Computed values

Compound & Symmetry & Theory & Result \\
\hline
Ti$_6$Nb$_5$Au & Immm & r2SCAN meta-GGA & mean Bader basin volume (Ti) 12.0 Å³; mean Bader basin volume (Nb) 21.6 Å³; mean Bader basin volume (Au) 26.3 Å³ \\
Ba$_4$AsSBr$_2$ & P2/m & r2SCAN+rVV10 & mean Bader basin volume (Ba) 29.9 Å³; mean Bader basin volume (As) 45.0 Å³; mean Bader basin volume (S) 37.7 Å³; mean Bader basin volume (Br) 41.4 Å³ \\
RbBr$_6$Cl & P1 & r2SCAN+rVV10 & mean Bader basin volume (Rb) 28.9 Å³; mean Bader basin volume (Br) 35.8 Å³; mean Bader basin volume (Cl) 31.0 Å³ \\
Rb$_3$Cd$_2$SbO$_6$ & C2/m & r2SCAN meta-GGA & mean Bader basin volume (Rb) 21.6 Å³; mean Bader basin volume (Cd) 15.3 Å³; mean Bader basin volume (Sb) 9.6 Å³; mean Bader basin volume (O) 14.0 Å³ \\
Ho(IO$_3$)$_3$ & P2$_1$/c & r2SCAN meta-GGA & mean Bader basin volume (Ho) 12.8 Å³; mean Bader basin volume (I) 16.4 Å³; mean Bader basin volume (O) 15.0 Å³ \\
ordered SrGa$_{0.75}$Al$_{0.25}$ & Pmm2 & r2SCAN meta-GGA & mean Bader basin volume (Sr) 23.8 Å³; mean Bader basin volume (Ga) 40.8 Å³; mean Bader basin volume (Al) 37.0 Å³ \\
C11H8O3 & P-1 & r2SCAN+rVV10 & mean Bader basin volume (C) 9.1 Å³; mean Bader basin volume (H) 6.1 Å³; mean Bader basin volume (O) 16.4 Å³ \\
Ca$_2$RuAl$_3$ & P6$_3$/mmc & r2SCAN meta-GGA & mean Bader basin volume (Ca) 13.9 Å³; mean Bader basin volume (Ru) 34.5 Å³; mean Bader basin volume (Al) 18.8 Å³ \\